Computed values

In on As's site near the interface of Al2O3 on In-terminated InAs(001), 5.1 Å into the InAs from interface 1, the upper cation-terminated (001) face of InAs against Al2O3, at a site bonded to 4 In; HSE06 (remark: one site in one model); net spin polarization N↑ − N↓ in charge state -2: 0.00 μ_B; closest-neighbor bond length of the In atom, to another In, charge state -2: 2.674 Å; partial charge of the indium atom from intrinsic atomic orbitals, charge state -2: -0.38 e
Si dangling bond (backed by two Si and one O) with added OH near the interface of HfO2 on Si(001), 0.5 Å deep in Si, interface 1, top HfO₂/Si(001) interface; HSE06 (remark: one site in one model); net spin polarization N↑ − N↓ in charge state 0: 0.00 μ_B
O vacancy near the interface of SiO₂ on Si₀.₇₅Ge₀.₂₅(110) strained to Si, layer: amorphous SiO₂, distance from interface 2: 0.6 Å, bonded atoms: 2 Si; HSE06 (remark: one site in one model); net spin polarization N↑ − N↓ in charge state +2: 0.00 μ_B; minimum Si–Si distance across the vacancy (q = +2): 4.73 Å
oxygen-vacancy–nitrogen complex near the interface of an amorphous Al₂O₃ film on amorphous InGaZnO₄, 2.0 Å into the a-Al₂O₃ from interface 2; HSE06 (remark: one site in one model); net spin polarization N↑ − N↓ in charge state 0: 1 μ_B; nearest-neighbour distance of the N atom (N–Al), q = 0: 1.851 Å; partial charge of the nitrogen atom from intrinsic atomic orbitals, charge state 0: -0.75 e; maximum Hirshfeld spin moment on a single atom (N), charge state 0: 0.75 μ_B
an O vacancy near the interface of amorphous HfO2 on amorphous InGa3Zn2O8, 4.4 Å into the amorphous HfO2 from interface 1, at a site bonded to 3 Hf; HSE06 (remark: one site in one model; the defect moves or rebonds away from this site); net spin polarization N↑ − N↓ in charge state +2: 0.00 μ_B; minimum Hf–Hf distance across the vacancy (q = +2): 3.12 Å
ordinary Si-Si bond near the interface between SiO₂ and Si(001) (model 3), 1.6 Å deep in the Si from interface 1, site with 1 O and 3 Si bonds; HSE06 (remark: one site in one model); net spin polarization N↑ − N↓ in charge state +2: 0.00 μ_B; minimum Si–Si distance across the vacancy (q = +2): 3.21 Å
oxygen-vacancy–hydrogen complex near the interface of an amorphous Al₂O₃ film on amorphous InGa₃Zn₂O₈, 5.2 Å into the a-Al₂O₃ from interface 1; HSE06 (remark: one site in one model; the passivant doesn't stay bonded at the defect); net spin polarization N↑ − N↓ in charge state +3: 0.00 μ_B; nearest-neighbour distance of the H atom (H–O), q = +3: 1.003 Å; partial charge of the hydrogen atom from intrinsic atomic orbitals, charge state +3: 0.39 e
single O atom on a freestanding h-BN monolayer with one N vacancy, the relaxed defect's two sides differ, and one is called the upper, where it lands from above; HSE06-D3(BJ) on r2SCAN+rVV10 geometries; net spin moment: 1 μ_B; calculated electronic bandgap at the Gamma point (periodic sheet, 71 atoms): 2.00 eV
N vacancy near the interface of a Si₃N₄ layer on the polar faces of Al₀.₂₅Ga₀.₇₅N, 3.3 Å into the Al₀.₂₅Ga₀.₇₅N from interface 2 (N-face (000-1) Al₀.₂₅Ga₀.₇₅N against Si₃N₄), site bonded to 1 Al + 3 Ga; HSE06 (remark: one site in one model); net spin polarization N↑ − N↓ in charge state +1: 0.00 μ_B; minimum Ga–Ga distance across the vacancy (q = +1): 3.01 Å
an extra Ru atom in amorphous SiOₓ with x = 1.5, charge 0, mean over cells' lowest sites; r²SCAN (remark: the glass is a bond-switching model); net magnetic moment (spin): 0 μ_B
O vacancy–H complex near the amorphous Al₂O₃/bixbyite In₂O₃(001) interface, at a depth of 4.7 Å from interface 1 in bixbyite In₂O₃; HSE06 (remark: one site in one model; the passivant doesn't stay bonded at the defect); net spin polarization N↑ − N↓ in charge state +2: 1 μ_B; nearest-neighbour distance of the H atom (H–O), q = +2: 0.985 Å; partial charge of the hydrogen atom from intrinsic atomic orbitals, charge state +2: 0.37 e; maximum Hirshfeld spin moment on a single atom (In), charge state +2: 0.16 μ_B
interstitial hydrogen near the interface between amorphous Al₂O₃ and the underlying amorphous InGaZn₄O₇, site in a-InGaZn₄O₇ at 4.4 Å from interface no. 2, bound to 1 O in the +1 state and to 1 In plus 1 Zn in the -1 state; HSE06 (remark: one site in one model); net spin polarization N↑ − N↓ in charge state +1: 0.00 μ_B; nearest-neighbour distance of the H atom (H–O), q = +1: 0.981 Å; partial charge of the hydrogen atom from intrinsic atomic orbitals, charge state +1: 0.33 e
O vacancy in the vicinity of the a-InGaZnO₄/a-SiO₂ interface (model no. 2), layer: amorphous SiO₂, distance from interface 1: 2.9 Å, bonded atoms: 2 Si; HSE06 (remark: one site in one model; the carrier is trapped on other atoms nearby); net spin polarization N↑ − N↓ in charge state 0: 0.00 μ_B; minimum Si–Si distance across the vacancy (q = 0): 6.06 Å
an O vacancy near the interface of SiO2 on Si3N4, 1.5 Å into the amorphous SiO2 from interface 1, at a site bonded to 2 Si; HSE06 (remark: one site in one model; the carrier is trapped on other atoms nearby); net spin polarization N↑ − N↓ in charge state +1: 1 μ_B; minimum Si–Si distance across the vacancy (q = +1): 4.60 Å; maximum Hirshfeld spin moment on a single atom (N), charge state +1: 0.52 μ_B
interstitial H inside the layer in free-standing monolayer 2H-MoSe2; HSE06 (remark: the spin is unsure; such sites, shapes and spins missed their lab check); total magnetic moment (spin only) in charge state -1: 2 μ_B
C on Si's site with added H near the interface of SiO2 on the polar faces of 4H-SiC, 5.8 Å into the 4H-SiC from interface 1, the Si face, (0001), of 4H-SiC against SiO2; HSE06 (remark: one site in one model); net spin polarization N↑ − N↓ in charge state -1: 0.00 μ_B
OH substituting for Se in freestanding monolayer 2H-WSe₂; HSE06 (remark: such sites, shapes and spins missed their lab check); total magnetic moment (spin only) in charge state +1: 0.0 μ_B; total magnetic moment (spin only) in charge state 0: 1 μ_B; total magnetic moment (spin only) in charge state -1: 0.0 μ_B
a Si vacancy near the interface of pseudomorphic Si0.75Ge0.25 on Si(001), 3.4 Å into the Si0.75Ge0.25 from interface 1, at a site bonded to 4 Si; HSE06 (remark: one site in one model); net spin polarization N↑ − N↓ in charge state +2: 0.00 μ_B; minimum Si–Si distance across the vacancy (q = +2): 3.54 Å
Pt on N's site in free-standing monolayer h-BN; HSE06 (remark: such sites, shapes and spins missed their lab check); total magnetic moment (spin only) in charge state +1: 0.0 μ_B; minimum Pt–B distance for defect charge +1: 2.01 Å; q_Bader(Pt), charge state +1: -0.92 e; total magnetic moment (spin only) in charge state 0: 1 μ_B; minimum Pt–B distance for defect charge 0: 2.00 Å; q_Bader(Pt), charge state 0: -1.24 e
oxygen-vacancy–hydrogen complex near the interface of an amorphous Al₂O₃ film on amorphous In₃GaZn₂O₈, 2.6 Å into the a-In₃GaZn₂O₈ from interface 1; HSE06 (remark: one site in one model; the passivant doesn't stay bonded at the defect); net spin polarization N↑ − N↓ in charge state +1: 0.00 μ_B; nearest-neighbour distance of the H atom (H–O), q = +1: 0.969 Å; partial charge of the hydrogen atom from intrinsic atomic orbitals, charge state +1: 0.36 e
Ti on an outer site of S in free-standing monolayer TiS3; HSE06 (remark: such sites, shapes and spins missed their lab check); total magnetic moment (spin only) in charge state +2: 2 μ_B; total magnetic moment (spin only) in charge state 0: 2 μ_B
N substituting for O, with H added, near the a-HfO₂/a-InGaZn₄O₇ interface, 0.5 Å into the a-InGaZn₄O₇ from interface 1; HSE06 (remark: one site in one model); net spin polarization N↑ − N↓ in charge state 0: 0.00 μ_B
an O vacancy with added 2 F near the interface of HfO2/SiO2 on Si0.75Ge0.25(001) strained to Si, 0.1 Å into the amorphous SiO2 from interface 1, the upper (001) face of Si0.75Ge0.25 against SiO2; HSE06 (remark: one site in one model); net spin polarization N↑ − N↓ in charge state +2: 0.00 μ_B
interstitial H near the interface of amorphous Al2O3 on amorphous SiO2, 0.3 Å into the amorphous SiO2 from interface 2, bonded to 1 O at charge +1, bonded to 1 Al at charge -1; HSE06 (remark: one site in one model); net spin polarization N↑ − N↓ in charge state -1: 0.00 μ_B; nearest-neighbour distance of the H atom (H–Al), q = -1: 1.625 Å; partial charge of the hydrogen atom from intrinsic atomic orbitals, charge state -1: -0.28 e
a Ga dangling bond (backed by three N) with added OH near the interface of Al2SiO5 on GaN(0001), 0.8 Å into the GaN from interface 1, the Ga face, (0001), of GaN against Al2SiO5; HSE06 (remark: one site in one model; the passivant also bonds to other atoms); net spin polarization N↑ − N↓ in charge state 0: 0.00 μ_B
substitutional silicon (Si_Hf) near the interface in an amorphous HfO₂-on-InGaZnO₄ stack, both layers amorphous, layer: amorphous HfO₂, distance from interface 2: 2.5 Å, bonded atoms: 6 O; HSE06 (remark: one site in one model); net spin polarization N↑ − N↓ in charge state 0: 0.00 μ_B; nearest-neighbour distance of the Si atom (Si–O), q = 0: 1.619 Å; partial charge of the silicon atom from intrinsic atomic orbitals, charge state 0: 1.70 e
oxygen-vacancy–nitrogen complex near the interface of an amorphous HfO₂ film on amorphous In₃GaZn₂O₈, 0.0 Å into the a-HfO₂ from interface 2; HSE06 (remark: one site in one model); net spin polarization N↑ − N↓ in charge state +2: 1 μ_B; nearest-neighbour distance of the N atom (N–O), q = +2: 1.329 Å; partial charge of the nitrogen atom from intrinsic atomic orbitals, charge state +2: -0.34 e; maximum Hirshfeld spin moment on a single atom (N), charge state +2: 0.58 μ_B
adatom of S on the Se face of free-standing Janus 2H-MoSSe monolayer; HSE06 (remark: such sites, shapes and spins missed their lab check); total magnetic moment (spin only) in charge state 0: 0.0 μ_B; total magnetic moment (spin only) in charge state -1: 1 μ_B
adatom of Au on free-standing pentagonal monolayer PdSe₂; HSE06 (remark: such sites, shapes and spins missed their lab check); total magnetic moment (spin only) in charge state +1: 0.0 μ_B; minimum Au–Se distance for defect charge +1: 2.57 Å; height of the Au atom above the outermost atomic plane (q = +1): 1.15 Å; q_Bader(Au), charge state +1: 0.18 e; total magnetic moment (spin only) in charge state 0: 1 μ_B; minimum Au–Se distance for defect charge 0: 2.38 Å
substitutional Si on the Mo site in freestanding 2H-MoTe₂ monolayer; HSE06 (remark: the spin is unsure; may be a broken-symmetry spin state; such sites, shapes and spins missed their lab check); total magnetic moment (spin only) in charge state 0: 2 μ_B
monolayer 1T-SnS₂ (free-standing) containing OH_S; HSE06 (remark: such sites, shapes and spins missed their lab check); total magnetic moment (spin only) in charge state +1: 0.0 μ_B; total magnetic moment (spin only) in charge state -1: 0.0 μ_B
O vacancy near the o-Hf₀.₅Zr₀.₅O₂(100)/a-SiO₂ interface, site 5.9 Å inside orthorhombic Hf₀.₅Zr₀.₅O₂, counted from interface 1, coordinated to 1 Hf and 2 Zr; HSE06 (remark: one site in one model); net spin polarization N↑ − N↓ in charge state -2: 0.00 μ_B; minimum Zr–Zr distance across the vacancy (q = -2): 3.28 Å